In5Bi3 in I4/mcm, no. 140 by r2SCAN+rVV10 => unscreened free-carrier plasma energy ħω_p 4.21 eV, minimum principal-axis bare plasma energy ħω_p,min 3.79 eV, localized surface plasmon resonance quality factor −ε_1/ε_2 at 633 nm 1.3, solar absorptance of an opaque sample 18 %, VLT (10 nm film) 13 %, absorptive part ε_2 of the interband dielectric function averaged from 800 to 2500 nm 107
La12MgCo6 in Im-3 by r2SCAN meta-GGA => n(La 5d) per atom summed over filled states 2.3, occupied La 5d band centre relative to E_F -1.43 eV, n(La 4f) per atom summed over filled states 0.2, occupied La 4f band centre relative to E_F -1.16 eV, n(Co 3d) per atom summed over filled states 7.9, occupied Co 3d band centre relative to E_F -1.72 eV
Mn2Co2NiPtAl2 in P-4m2, no. 115 by r2SCAN meta-GGA => g(E_F) 0.21 per eV per atom
Sc4MgRu3 in P4/mmm, no. 123 by r2SCAN meta-GGA => maximum ρλ over the transport axes 11.6 ×10⁻¹⁶ Ω m²
Ca3RhZn in Pmmn by r2SCAN meta-GGA => Ca-3d N(E_F) per eV per Ca atom 0.37, Rh-4d N(E_F) per eV per Rh atom 0.25, Zn-3d N(E_F) per eV per Zn atom 0.006
Rb2CoPt2Se4 in C2/m, no. 12 by r2SCAN+rVV10 => average QTAIM atomic volume of Rb 28.0 Å³, average QTAIM atomic volume of Co 14.2 Å³, average QTAIM atomic volume of Pt 23.3 Å³, average QTAIM atomic volume of Se 29.8 Å³
BaBi2Ga2O7 in C2 by r2SCAN meta-GGA => modulus of rigidity (G) 22.3 GPa, modulus of elasticity 56.3 GPa, Poisson ratio 0.26, density 6.25 g/cm³, bulk modulus B 34.4 GPa, universal anisotropy index A^U 0.76
CrMnFe2 in P4mm, no. 99 by r2SCAN meta-GGA => average QTAIM atomic volume of Cr 12.1 Å³, average QTAIM atomic volume of Mn 12.6 Å³, average QTAIM atomic volume of Fe 12.6 Å³